DFT results

[rev-vdW-DF2] Bi2 Ge1 Sb2 Te7 (P-3m1, #164), under uniaxial strain of +1.5% in the [11-20] direction: average volume per atom = 32.6 Å^3/atom
[SevenNet-0 (machine-learned potential)] Co2 Nb1 Ni1 (P4/mmm, #123): average volume per atom = 12.3 Å^3/atom